DFT results

Task: estimate the rev-vdW-DF2 result for TiCl4* + SiCl3* → TiCl3* + SiCl4* over Si/Ti-terminated C54 TiSi2(131), with the axes ordered a < b < c (remark: further bonds break past the saddle).
Answer: TS Ti···Cl distance (bond cleavage) 3.59 Å, chlorine-silicon distance in the activated complex (bond being formed) 2.53 Å, imaginary frequency of the transition state (magnitude, rigid slab) 33 cm^-1, Q_ads^TS (Bader, net) -1.14 e and ΔZPE‡ (forward) 0.00 eV